Simulation summary

Within PET-OMat-S (machine-learned potential), Cs2AuAlH6 in Cm is found to have a compression modulus of 7 GPa.